Computed values

## As4S3Te3 [Cm]
PET-OMat-S+D3(BJ) (machine-learned potential) results
formation energy per atom: -0.08 eV per atom

## In2AsP [#74]
HSE06 results
remark: doubtful: it includes the strain energy of another functional's geometry
formation energy per atom: -0.04 eV per atom

## cesium vanadium trichloride [#194]
r2SCAN+rVV10 results
remark: doubtful: it includes the strain energy of another functional's geometry
formation energy per atom: -1.99 eV per atom

## Na2TiFCl4 [P4/mmm]
HSE06 results
formation energy per atom: -2.17 eV per atom

## Fe4CoNi3 [#123]
HSE06 results
formation energy per atom: -0.15 eV per atom

## Pd2Ir3Ni2 [#160]
SevenNet-0 (machine-learned potential) results
formation energy per atom: 0.08 eV per atom

## CdHg3STe3 [#38]
r2SCAN results
formation energy per atom: -0.28 eV per atom

## Hf5FeAg4 [#123]
HSE06 results
remark: doubtful: the cell isn't fully relaxed
formation energy per atom: 0.09 eV per atom

## YLuTi2O6 [#164]
LDA results
remark: doubtful: it includes the strain energy of another functional's geometry
formation energy per atom: -3.54 eV per atom

## Mo2Se3Te [#8]
BEEF-vdW results
remark: doubtful: it includes the strain energy of another functional's geometry
formation energy per atom: -0.43 eV per atom

## mercury sulfide [#194]
vdW-DF-cx results
formation energy per atom: -0.28 eV per atom
experimental value: HgS (P3121): formation enthalpy = -58.2 kJ/mol (298 K, red form)

## Mn2PdIn [F-43m]
SevenNet-l3i5 (machine-learned potential) results
formation energy per atom: -0.02 eV per atom

## C5H3Cl2N [#42]
r2SCAN+D3(BJ) results
formation energy per atom: -0.11 eV per atom

## ZrNi6Ge6 [P6/mmm]
PBEsol results
formation energy per atom: -0.45 eV per atom

## Pt3ZnPbSb [#8]
HSE06 results
remark: doubtful: it includes the strain energy of another functional's geometry
formation energy per atom: -0.49 eV per atom

## NbW4S9Te [#160]
rev-vdW-DF2 results
formation energy per atom: -0.90 eV per atom